Crystal; Case; Method; Remark; Result
nitrogen substituting for oxygen in amorphous indium gallium zinc oxide (In:Ga:Zn = 2:1:3); O site, pre-defect nearest-neighbor distances 2.10 Å (In), 2.10 Å (In), 2.17 Å (Zn), 2.26 Å (In); HISS; "a learned potential made the glass; not checked against measurements, and a related check on crystals missed; one site in one model"; "energy change on filling the oxygen vacancy from ½N2 (charge 0 before and -1 after, Fermi level at the conduction band edge, negative if favourable) 0.00 eV; energy change on filling the oxygen vacancy from ½N2 (charge +2 before and -1 after, Fermi level at the conduction band edge, negative if favourable) 0.36 eV"
gaseous SnCl3(OCH2CF3); name: trichloro(2,2,2-trifluoroethoxo)tin; ωB97X-D3(BJ); -; "charge on the Sn atom from Hirshfeld population analysis (HPA) 0.62 e; Hirshfeld net atomic charge on each chlorine -0.14 e; Hirshfeld charge on the 2,2,2-trifluoroethoxo ligand -0.19 e"
Q³ α-cristobalite SiO2(101) surface (4.9 SiOH nm⁻²); band of the O-H stretch of weakly hydrogen-bonded OH bonded to Si (3 modes per cell) at the reacting site after the step O-H* + SiMe3Cl → O-SiMe2Cl* + CH4, slab model with a cell area of 1.6 nm²; r²SCAN+rVV10; "such values missed their lab check in r2SCAN+rVV10; the product may have lower forms"; "intensity-weighted band center in the harmonic approximation 3729 cm-1; harmonic wavenumber ν̃ of the deuterated analogue (D instead of H) 2717 cm-1"
single Ru adatom at a type-A step edge (square microfacet) of Ru(0001) with every third edge atom replaced by Ta; -; RPBE; "the same calculation in r2SCAN+rVV10 missed its lab check on metal adatoms; the added element's arrangement is assumed"; E_ads(step foot) relative to the gas-phase atom (negative = exothermic) -5.755 eV
[Ag(C2H3O2)(H2O)2]⁰(aq); "distorted T-shaped, singlet, ligand bound by 1 carboxyl O; ligand, in any protonation state: acetate"; B3LYP-D4/C-PCM with no outer waters; -; "internuclear distance between the most positively charged H and the O bonded to it 0.971 Å; zero-point energy (ZPE) 252.9 kJ mol⁻¹; coordination number of Ag 3"
atomic F adsorbed on fluorinated wurtzite ZnO(0001), with 5.6 bridging F per nm²; adsorbate loading of 0.92 per nm²; r²SCAN+rVV10; "the program warned about an electronic state; a self-trapped state could be lower; the gap nearly closes, so it's sensitive to the cell and method; the slab has an unscreened polarization field"; shortest bond from adsorbate F to surface Zn 2.10 Å
SiH2(NMe2)2 adsorbed on Ir(111), with a quarter layer of O in fcc hollows (2×2); adsorbed without dissociation, 0.98/nm²; rev-vdW-DF2; at best metastable, as a reacted form is lower in r2SCAN+rVV10; shortest bond from adsorbate H to surface Ir 1.70 Å
hydroxylated α-Al2O3 (0001) facet with bridge-bonded OH at a surface concentration of 15.3/nm²; "surface O atom (bonded to 2 Al, and to Al of the adsorbate; level with the adsorbate-free surface's top heavy atom) beside the adsorbed product of the step O-H* + AlMe2Cl → O-AlMeCl* + CH4, coverage = 0.73/nm2"; r²SCAN+rVV10; the product may have lower forms; "shortest O-Al bond distance 1.79 Å; longest O–Al bond length 1.88 Å; r(O_surf–Al_ads) 1.74 Å"
surface decomposition of SiF3CH3* to SiF2CH3* + F* on the Si termination of NbSi2(10-12); -; optB88-vdW//rev-vdW-DF2; not checked against measurements; surface reaction energy ΔE, each adsorbate in its own cell -0.03 eV
amorphous In-Ga-Zn oxide (In:Ga:Zn = 5:1:3); Zn atom (bonded to 5 O at 2.01 to 2.21 Å), defect-free, quenched sample 1; r²SCAN with semicore states; "such values missed their lab check; a learned potential made the glass"; ⁶⁷Zn quadrupole coupling constant (C_Q) 15.0 MHz
gas-phase dissociation GeMe2I⁻ → GeMeI⁻ + CH3; -; ωB97M-V//ωB97X-D3(BJ); not checked against measurements; reaction energy for dissociation at 0 K 2.71 eV
the gas-phase reaction CH3CH2CH2N(CH3)CH3 → CH3N(CH2)CH3 + C2H5; -; a collision-limit estimate on ωB97M-V//PBE0-D3(BJ) with Lindemann falloff; not checked against measurements; decadic logarithm of the maximum rate coefficient in s⁻¹ at 300 °C in 100 Pa of N2 -9.6